As2FeAlO6 (R3m), neutral As-on-Fe antisite, 40-atom cell by GGA-PBEsol => net spin moment of the cell 15 μB, largest spin moment on one atom 3.957 μB
Mg2SiO4 (dimagnesium silicate) (Fd-3m), neutral Va_Si center, 56-atom simulation cell by r2SCAN+D3(BJ) => net spin moment of the cell 4 μB, largest spin moment on one atom 0.724 μB
Ge1 Li2 S4 Sr1 (I-42m), Cl_S center, 25% Cl-doped, under +0.8% (001) epitaxial strain by DFT-LDA (remark: doubtful: the moment doesn't fit the electron count, so bands are partly filled on this k-mesh) => net spin moment of the cell 0.858 μB, largest spin moment on one atom 0.144 μB
Ba2 O6 Ti1 Zr1 (Fm-3m), neutral Va_Ba center, 30-atom simulation cell by GGA-PBEsol => net spin moment of the cell 1.931 μB, largest spin moment on one atom 0.131 μB
Hf1 O8 Ti1 Zr2 (Fmm2), N_O center (4-fold site), on 1 of 16 sublattice sites by GGA-PBEsol (remark: doubtful: it relaxed to a cell whose proportions differ from the given one's by over 8%) => net spin moment of the cell 1 μB, largest spin moment on one atom 0.422 μB
Na2CaOF2 (P4/mmm), neutral Ca vacancy, 24-atom cell by GGA-PBEsol (remark: doubtful) => net spin moment of the cell 2 μB
Mg1 Se2 Sr1 (R-3m), Br_Se center, -1.5% (0001) biaxial strain ({111} of the parent cubic lattice), 25% Br-doped by GGA-PBE (remark: doubtful) => net spin moment of the cell 0.119 μB, largest spin moment on one atom 0.022 μB
ordered Sn0.5Ge0.5C, neutral Va_Ge center in a sheet, 32-atom simulation cell by GGA-PBE => net spin moment of the cell 4 μB, largest spin moment on one atom 1.179 μB